* cubic AlAs (aluminium arsenide) in F4̄3m, #216, under [111] uniaxial compressive stress: r2SCAN meta-GGA (remark: not checked against measurements; approximate; only a few wavevectors were tested) Cauchy stress at the first lattice instability (soft-phonon type) 24.4 GPa, compressive engineering strain at first instability 18.8 %
* cubic GaSb (gallium(III) antimonide) in F4̄3m, #216, tensile loading in the [111] direction, uniaxial stress state: r2SCAN meta-GGA (remark: not checked against measurements; approximate; only a few wavevectors were tested) Cauchy stress at the first lattice instability (soft-phonon type) 9.83 GPa, tensile engineering strain at first instability 14.7 %
* ZrC in Fm-3m, in tension along [111], other stresses relaxed: r2SCAN meta-GGA (remark: not checked against measurements; approximate; only a few wavevectors were tested) Cauchy stress at the first lattice instability (soft-phonon type) 56.3 GPa, tensile engineering strain at first instability 16.1 %
* cubic Al₃Sc (scandium trialuminide) in Pm3̄m, #221, L12 phase, uniaxially strained perpendicular to the (100) planes, in-plane lattice constrained: r2SCAN meta-GGA (remark: not checked against measurements; approximate; only a few wavevectors were tested) Cauchy stress at the first lattice instability (soft-phonon type) 16.0 GPa, tensile engineering strain at first instability 13.2 %